DFT results

Calculations on the magnesium tin bromide MgSn2Br6 (P-31m) with DFT-PBEsol (remark: doubtful) yield a total (electronic + ionic) dielectric constant of 18.9.